Simulation summary

At the r²SCAN+rVV10 level, benzaldehyde adsorbed on amorphous SiO2 with 4.1 F per nm² (associative (non-dissociative) adsorption at 0.69 nm⁻²) (remark: one small patch, and a learned potential made the glass; the surface is metastable, as it has a lower form) shows a closest-contact distance between adsorbate C and surface O atoms not bonded to each other of 2.73 Å, a largest change in carbon-carbon bond length on adsorption of -0.014 Å and a largest change in C-O bond length on adsorption of 0.010 Å.
According to HSE06 on r²SCAN geometries, an O atom (neighbours Zn at 1.89 Å (which has 3 O), In at 2.10 Å (4 O), In at 2.13 Å (5 O); 2.67 Å from the defect) at an O vacancy holding two H (charge +1; as H2; the missing O was bonded to 2 In, 1 Ga and 1 Zn; nearest metals Zn at 2.2 Å, Ga at 2.3 Å, In at 2.6 Å, In at 2.6 Å and Ga at 3.2 Å) in low-density non-crystalline InGaZnO4 (mass density 4.75 g/cm³) (remark: not checked against measurements; a learned potential made the glass; this form is never the stable one in HSE06) has an A_iso(¹⁷O) of -60.8 MHz, a ¹⁷O HFC tensor principal value of least magnitude of -49.2 MHz, a ¹⁷O hyperfine principal value (intermediate in magnitude) of -49.6 MHz and a largest-magnitude principal value of the ¹⁷O hyperfine tensor of -83.7 MHz.
At the r²SCAN+rVV10 level, O3 on an amorphous HfO2 film surface with [OH] = 6.7 nm⁻² (associative (non-dissociative) adsorption at 0.84 nm⁻²) (remark: the gap nearly closes, so it's sensitive to the cell and method; one small patch, and a learned potential made the glass) shows a distortion energy of the surface on adsorption of 0.67 eV, a molecular deformation energy on adsorption of 0.22 eV, an adsorbate-surface interaction energy E_int at the adsorbed geometry of -1.80 eV, a change in nonlocal dispersion energy on adsorption of -0.22 eV, a ΔZPE_ads of 0.04 eV and a highest harmonic ν̃ of the adsorbate of 1103 cm⁻¹.
According to HISS, a Si dangling bond (backed by three C) with N in place of the Si near the interface of Al2O3 on 4H-SiC(0001) (in the 4H-SiC, 0.9 Å away from interface 1 with Al2O3, Si face (0001)) (remark: one site in one model; one charge is only metastable; the same calculation in HSE06 missed its lab check) has a defect level (+2/+1) above E_V of 4H-SiC of -0.25 eV.
At the PBEsol on HSE06 geometries level, interstitial Hf in diamond cubic Si [Fd-3m] (charge +1, spin 3/2, about Td symmetry, nucleus: Hf with 10 Si at 2.51 to 2.80 Å, part of the defect and with the most spin) (remark: hardly checked against measurements for such a metal; the orbital term is left out, and may be large; the isotropic part lacks core polarization) shows an isotropic component of the ¹⁷⁷Hf hyperfine tensor of -1.71 MHz and a dipolar ¹⁷⁷Hf hyperfine coupling constant T (A∥ = a_iso + 2T) of 0.00 MHz.
According to r²SCAN+rVV10, hydroxylated bixbyite Y2O3(111) with a bridging OH coverage of 3.1 per nm², in which 3.1 OH per nm² have been replaced by Cl (lateral cell area of 1.94 nm²) has a mean atoms-in-molecules (AIM) charge by Bader partitioning for added Cl with Y coordination number 3 of -0.79 e and an average Cl–Y bond length of added Cl bonded to 3 Y of 2.840 Å.
According to rev-vdW-DF2, inward diffusion of O at the Ru(10-10) surface (1.4 O atoms/nm², from its most stable site on the surface to that up to 2.15 Å deep) has an overall activation energy (no ZPE) of 3.79 eV, a ZPE correction to E_a of 0.01 eV and a pre-exp. factor (300 °C) of 4.2e+12 s⁻¹.
According to r²SCAN with spin–orbit coupling, PbNbS2 [P63/mmc] (at the r2SCAN equilibrium geometry) has a specific Sharvin conductance, (0001) plane of 0.136 ×10¹⁵ S/m², a specific Sharvin conductance, (10-10) plane of 0.391 ×10¹⁵ S/m², a specific Sharvin conductance, (11-20) plane of 0.374 ×10¹⁵ S/m² and a specific Sharvin conductance, (10-11) plane of 0.393 ×10¹⁵ S/m².
According to PBEsol ΔSCF on r²SCAN+rVV10 geometries, a surface Zr atom (bonded to 7 O, and to N of the adsorbate; 1.2 Å below the adsorbate-free surface's top heavy atom) beside the adsorbed product of the step O-H* + SiH2(NEt2)2 → O-SiH2(NEt2)* + HNEt2 on hydroxylated monoclinic ZrO2(-111), with 4.5 bridging OH per nm² (coverage 0.75 per nm²) (remark: its lab check passed, but had no case like this; the product may have lower forms; less sure for a transition metal in a compound) has a zirconium 3d5/2 core-electron binding energy shift (ΔCEBE) from the same level in the substrate of 0.35 eV.
According to HSE06 on r²SCAN geometries, an O atom (bonded to 3 Ga; 3.11 Å from the defect) at an O vacancy holding two H (charge +2; as one H on metal and a hydroxyl; the missing O was bonded to 3 Ga; nearest metals Ga at 1.8 Å, Ga at 1.8 Å, Ga at 2.6 Å, Ga at 3.1 Å and Ga at 3.5 Å) in Ga2O3 (amorphous) (remark: such values missed their lab check; a learned potential made the glass) has a C_Q (e²qQ/h) of ¹⁷O of 5.49 MHz.
According to GGA-PBEsol, Zr2Ni12P7 [P-6] (at the r2SCAN equilibrium geometry) has a specific Sharvin conductance, (0001) plane of 0.243 ×10¹⁵ S/m², a specific Sharvin conductance, (10-10) plane of 0.144 ×10¹⁵ S/m², a specific Sharvin conductance, (11-20) plane of 0.143 ×10¹⁵ S/m² and a specific Sharvin conductance, (10-11) plane of 0.237 ×10¹⁵ S/m².
According to r²SCAN+rVV10, a surface Ru atom (bonded to H, 6 Al and 4 Ru; 0.1 Å above the adsorbate-free surface's top heavy atom; one of 2 alike) beside adsorbed atomic H on clean RuAl(110) surface (θ = 1.00 nm⁻²) has a bond distance R(Ru–H) of 1.80 Å, a d_min(Ru–Al) of 2.58 Å, a maximum bond distance r_max(Ru–Al) of 2.61 Å, a minimum Ru–Ru bond length of 2.94 Å and a longest Ru-Ru bond distance of 3.01 Å.
At the ωB97X-D3(BJ) level, gaseous SiClBr⁻ (doublet, anion of: bromochlorosilylene) shows a harmonic vibrational wavenumber (mode 1 of 3, in increasing order) of 131 cm⁻¹, a harmonic vibrational wavenumber (mode 2 of 3, in increasing order) of 316 cm⁻¹ and a harmonic vibrational wavenumber (mode 3 of 3, in increasing order) of 406 cm⁻¹.
At the GGA-PBEsol level, V_Si-mediated Al_Si diffusion in 4H-SiC [P63mc] (path: the lowest for long-range travel within one plane, charge -1) (remark: a rival form or path lies close; the pair may not be bound; the supercell may bias an open shell's anisotropy; not checked against measurements) shows a ΔP_min, lowest principal value of the transition-state elastic dipole tensor less the orientational average of the ground-state one (P > 0 for expansion) of 3.0 eV, an intermediate principal value of the saddle-point elastic dipole tensor relative to the orientation-averaged ground state (positive = expansive) of 8.1 eV and a highest principal value of the activation elastic dipole tensor (saddle point minus orientation-averaged ground state, positive for expansion) of 31.2 eV.
According to optB88-vdW//rev-vdW-DF2, the reaction AlH3Br* + MoO2Br* → MoHO2Br* + AlH2Br* on Mo(110) (remark: this method puts whole depositions too far uphill; a bond is so stretched that an adsorbate may be little more than its pieces) has a reaction energy with each species adsorbed separately of 0.02 eV.